amorphous oxide of In and Ga in the atomic ratio 3:1, O atom (bonded to 1 In and 2 Ga at 1.81 to 2.10 Å), quenched structure 2, no defects by r²SCAN (remark: such values missed their lab check; a learned potential made the glass) → C_Q(¹⁷O) 4.77 MHz, quadrupole asymmetry parameter η 0.20
amorphous oxide of In and Zn in the atomic ratio 2:1, O atom (bonded to 2 In and 2 Zn; 1.87 Å from the defect) at an O vacancy (charge +2; the missing O was bonded to 1 In and 3 Zn; nearest metals Zn at 2.0 Å, Zn at 2.0 Å, Zn at 2.3 Å, In at 2.7 Å and In at 3.3 Å) by HSE06 on r²SCAN geometries (remark: such values missed their lab check; a learned potential made the glass) → C_Q(¹⁷O) 2.30 MHz
InGaZnO$_{4}$ in the amorphous state, O atom (bonded to 1 In and 2 Ga; 3.85 Å from the defect) at an O vacancy (charge 0; the missing O was bonded to 1 In, 1 Ga and 2 Zn; nearest metals In at 1.7 Å, Ga at 1.7 Å, Zn at 2.4 Å, Zn at 2.8 Å and In at 3.6 Å) by HSE06 on r²SCAN geometries (remark: such values missed their lab check; a learned potential made the glass) → C_Q(¹⁷O) 5.07 MHz
amorphous In-Zn oxide (In:Zn = 1:5), O atom (bonded to 1 In and 3 Zn at 1.89 to 2.41 Å), defect-free, quenched sample 2 by r²SCAN with semicore states (remark: such values missed their lab check; a learned potential made the glass) → C_Q(¹⁷O) 3.82 MHz
amorphous 1:4:1 indium-gallium-zinc oxide, O atom (bonded to 2 In and 1 Ga at 1.83 to 2.09 Å), quenched structure 2, no defects by r²SCAN with semicore states (remark: such values missed their lab check; a learned potential made the glass) → C_Q(¹⁷O) 5.29 MHz
amorphous Ga-Zn oxide (Ga:Zn = 5:1), O atom (bonded to 3 Ga and 1 Zn; to 3 Ga without the defect; 3.72 Å from the defect) at an O vacancy (charge +2; the missing O was bonded to 3 Ga; nearest metals Ga at 2.3 Å, Ga at 2.3 Å, Ga at 2.6 Å, Ga at 2.8 Å and Ga at 3.5 Å) by r²SCAN (remark: such values missed their lab check; a learned potential made the glass) → C_Q(¹⁷O) -3.15 MHz, quadrupole asymmetry parameter η 0.55
amorphous In-Ga-Zn oxide (In:Ga:Zn = 2:2:1), O atom (bonded to 1 In and 2 Ga at 1.85 to 2.15 Å), defect-free, quenched sample 4 by LAK on r²SCAN geometries (remark: such values missed their lab check; a learned potential made the glass) → C_Q(¹⁷O) 5.33 MHz
amorphous 2:1:1 indium-gallium-zinc oxide, O atom (bonded to 2 In and 1 Ga at 1.86 to 2.08 Å), quenched structure 1, no defects by r²SCAN (remark: such values missed their lab check; a learned potential made the glass) → C_Q(¹⁷O) 4.33 MHz, quadrupole asymmetry parameter η 0.43
amorphous oxide of In and Ga in the atomic ratio 1:2, O atom (bonded to 2 In and 2 Ga; 3.92 Å from the defect) at interstitial H (charge -1; as a hydroxyl; nearest metals Ga at 2.4 Å, In at 2.5 Å, In at 2.8 Å, Ga at 2.9 Å and Ga at 3.0 Å) by LAK on r²SCAN geometries (remark: such values missed their lab check; a learned potential made the glass; it may ionize in a larger cell; metals trap two of the electrons, and in HSE06 such forms are almost never as stable as charge +1) → C_Q(¹⁷O) -2.84 MHz
amorphous 2:1:3 indium-gallium-zinc oxide, O atom (bonded to 2 In and 2 Zn at 1.91 to 2.27 Å), quenched structure 1, no defects by LAK on r²SCAN geometries (remark: such values missed their lab check; a learned potential made the glass) → C_Q(¹⁷O) -2.40 MHz
amorphous 10:1:1 indium-gallium-zinc oxide, O atom (bonded to 3 In; 3.48 Å from the defect) at an O vacancy holding one H (charge -1; as H on metal; the missing O was bonded to 4 In; nearest metals In at 2.2 Å, In at 2.2 Å, In at 2.2 Å, In at 2.3 Å and In at 3.6 Å) by HSE06 on r²SCAN geometries (remark: such values missed their lab check; a learned potential made the glass; it may ionize in a larger cell; metals trap two of the electrons, and in HSE06 such forms are almost never as stable as charge +1) → C_Q(¹⁷O) 5.91 MHz
amorphous 1:1:2 indium-gallium-zinc oxide, O atom (bonded to 2 In and 2 Zn; to 2 In and 1 Zn without the defect; 3.15 Å from the defect) at an O vacancy holding one H (charge -1; as H on metal; the missing O was bonded to 2 In and 2 Zn; nearest metals In at 1.7 Å, Zn at 1.9 Å, Zn at 2.0 Å, Zn at 2.6 Å and Zn at 3.3 Å) by r²SCAN (remark: such values missed their lab check; a learned potential made the glass; it may ionize in a larger cell; metals trap two of the electrons, and in HSE06 such forms are almost never as stable as charge +1; includes a lasting rearrangement of the glass) → C_Q(¹⁷O) -3.17 MHz, quadrupole asymmetry parameter η 0.68